bare Ru(0001), HfCl4 adsorbed on a full inhibitor layer of 1,3-diisopropylimidazol-2-ylidene (bound by IiPr → C9H15N2* + ½ H2; 1.9 per nm²), less one molecule per cell,, 1.57 nm² cell; rev-vdW-DF2//r2SCAN+rVV10 (remark: not checked against measurements); energy change on adsorption of the intact molecule (negative if bound): -2.74 eV
non-crystalline SiO2 with 4.1 surface OH groups per square nanometer, trimethylgallium adsorbed on a full inhibitor layer of (dimethylamino)trimethylsilane (bound by SiMe3(NMe2) + H* → SiC3H9* + C2H7N; 2.8 per nm²), surface cell area 1.45 nm²; ωB97M-V//r2SCAN+rVV10 (remark: not checked against measurements; one patch of a glass that a learned potential made; the slab has a lower form); energy change on adsorption of the intact molecule (negative if bound): -0.62 eV
bare TiN(100), H2O adsorbed on a full inhibitor layer of butylphosphonic acid (bound by BuPO3H2 → PC4H10O3* + ½ H2; 5.6 per nm²), 1.78 nm² cell; optB88-vdW//r2SCAN+rVV10 (remark: r2SCAN+rVV10 missed its lab check on layers' densities and losses; its electronic state is in doubt); energy change on adsorption of the intact molecule (negative if bound): -0.16 eV
clean Cu(111), tris(acetylacetonato)rhodium adsorbed, surface cell area 1.48 nm²; r2SCAN+rVV10 (remark: a lower, reacted state exists); energy change on adsorption of the intact molecule (negative if bound): -0.95 eV